DFT results

DFT (r2SCAN) gives a neutral Ta vacancy in TaIrCo2 (P4/mmm) (32-atom supercell) a DOS within ~0.4 eV of E_F of 0.905 states/eV per atom.
DFT (PBEsol) predicts that a neutral Mg vacancy in MgAl2 (P-3m1) (24-atom supercell) has a DOS within ~0.4 eV of E_F of 0.431 states/eV per atom.